Computed values

* low-density a-InGaZnO4 (ρ = 5.53 g/cm³), In atom (bonded to 6 O at 2.03 to 2.42 Å), defect-free, quenched sample 4: r2SCAN with semicore states (remark: such values missed their lab check, which had only other elements; a learned potential made the glass) C_Q(¹¹⁵In) -212 MHz
* In-Ga-Zn oxide (amorphous, 2:1:1 metal atomic ratio), In atom (bonded to 5 O and 1 H; to 6 O without the defect; 2.36 Å from the defect) at an O vacancy holding two H (charge +2; as one H on metal and a hydroxyl; the missing O was bonded to 3 In and 1 Zn; nearest metals Zn at 1.8 Å, In at 2.1 Å, In at 2.4 Å, In at 2.4 Å and Ga at 3.8 Å): HSE06 on r2SCAN geometries (remark: such values missed their lab check, which had only other elements; a learned potential made the glass) C_Q(¹¹⁵In) 323 MHz